formula & case & method & remark & result \\
\hline
*SiBr$_3$N(CH$_3$)$_2$ → *N(CH$_3$)$_2$ + *SiBr$_3$ on the Si-terminated (111) facet of C54-TiSi$_2$ & - & harmonic transition-state theory on rev-vdW-DF2 & this method missed its lab check on barriers; a lower path, on which other bonds change too, may exist; only an estimate, as no saddle converged; further bonds break past the saddle & log₁₀ of the forward rate constant k$_f$ (s⁻¹) at 200 °C 1.9; log₁₀ of the forward rate constant k$_f$ (s⁻¹) at 300 °C 3.7; log₁₀ of the forward rate constant k$_f$ (s⁻¹) at 400 °C 5.0; log10 of the site-normalized backward rate constant in s⁻¹ at unit coverages, 300 °C -2.7; log10 of the reaction probability per incident gas molecule at 300 °C -8.7 \\
reaction Al(CH3CH(CH2)CH3)3Cl* + NiCl* → Al(CH3CH(CH2)CH3)2Cl* + Ni(CH3CH(CH2)CH3)Cl* on Al/Ni-terminated NiAl(110) & - & harmonic transition-state theory on optB88-vdW//rev-vdW-DF2 & the same calculation in rev-vdW-DF2 missed its lab check on barriers; only an estimate, as no saddle converged & lg(k$_f$/s⁻¹) at 200 °C, site-normalised, unit coverages 10.2; lg(k$_f$/s⁻¹) at 300 °C, site-normalised, unit coverages 10.7; lg(k$_f$/s⁻¹) at 400 °C, site-normalised, unit coverages 11.1; log10 of the site-normalized backward rate constant in s⁻¹ at unit coverages, 300 °C 2.1 \\
the reaction acac* → CH3C(O)CC(CH3)O* + H* on Mo(110) & acac: acetylacetonate & harmonic transition-state theory on RPBE//rev-vdW-DF2 & - & log₁₀ of the forward rate constant k$_f$ (s⁻¹) at 200 °C 8.3; log₁₀ of the forward rate constant k$_f$ (s⁻¹) at 300 °C 9.2; log₁₀ of the forward rate constant k$_f$ (s⁻¹) at 400 °C 9.8; log10 of the site-normalized backward rate constant in s⁻¹ at unit coverages, 300 °C 2.5 \\
decomposition step of surface-bound cyclic C(CH$_2$CH$_2$)CHCHCHCHCH to cyclic C(CHCH$_2$)CHCHCHCHCH plus adsorbed H on Ru(10-15) & - & harmonic transition-state theory on r2SCAN+rVV10//rev-vdW-DF2 & the same calculation in rev-vdW-DF2 missed its lab check on barriers & log₁₀ of the forward rate constant k$_f$ (s⁻¹) at 200 °C 9.9; log₁₀ of the forward rate constant k$_f$ (s⁻¹) at 300 °C 10.5; log₁₀ of the forward rate constant k$_f$ (s⁻¹) at 400 °C 10.9; log10 of the site-normalized backward rate constant in s⁻¹ at unit coverages, 300 °C 1.9 \\
reaction Mo(NH)* → Mo* + NH* on Mo/N-terminated β-Mo2N(001) & - & harmonic transition-state theory on rev-vdW-DF2 & this method missed its lab check on barriers; the program warned about an electronic state; the saddle has no imaginary mode on a rigid slab; the barrier may be too low, as DFT didn't follow the whole path & log₁₀ of the forward rate constant k$_f$ (s⁻¹) at 200 °C 2.5; log₁₀ of the forward rate constant k$_f$ (s⁻¹) at 300 °C 4.2; log₁₀ of the forward rate constant k$_f$ (s⁻¹) at 400 °C 5.3 \\
elementary step SiHN(CH$_3$)$_2$* + * → N(CH$_3$)$_2$* + SiH* on Si-terminated NiSi$_2$(111) & - & harmonic transition-state theory on optB88-vdW//rev-vdW-DF2 & the same calculation in rev-vdW-DF2 missed its lab check on barriers & log₁₀ of the forward rate constant k$_f$ (s⁻¹) at 200 °C 9.4; log₁₀ of the forward rate constant k$_f$ (s⁻¹) at 300 °C 10.1; log₁₀ of the forward rate constant k$_f$ (s⁻¹) at 400 °C 10.6; log10 of the site-normalized backward rate constant in s⁻¹ at unit coverages, 300 °C 8.3 \\
Ru(C2H5)F4(ads) → RuF4(ads) + C2H5(ads) on RuAl(100) with Al termination & - & harmonic transition-state theory on rev-vdW-DF2 & this method missed its lab check on barriers; only an estimate, as no saddle converged & log₁₀ of the forward rate constant k$_f$ (s⁻¹) at 200 °C -4.4; log₁₀ of the forward rate constant k$_f$ (s⁻¹) at 300 °C -1.2; log₁₀ of the forward rate constant k$_f$ (s⁻¹) at 400 °C 1.0; log10 of the site-normalized backward rate constant in s⁻¹ at unit coverages, 300 °C -3.5 \\
IrO(CH$_2$CHCHCH$_2$)(a) → Ir(CH$_2$CHCHCH$_2$)(a) + O(a) on the Ir(111) facet & - & harmonic transition-state theory on RPBE//rev-vdW-DF2 & - & log₁₀ of the forward rate constant k$_f$ (s⁻¹) at 200 °C 9.8; log₁₀ of the forward rate constant k$_f$ (s⁻¹) at 300 °C 10.4; log₁₀ of the forward rate constant k$_f$ (s⁻¹) at 400 °C 10.9; log10 of the site-normalized backward rate constant in s⁻¹ at unit coverages, 300 °C 6.4 \\